First-principles data

SmIr2Si2 (I4/mmm)
functional: r2SCAN
bulk modulus: 180 GPa

MnP-type PtGe (Pnma)
functional: r²SCAN+rVV10
bulk modulus: 169 GPa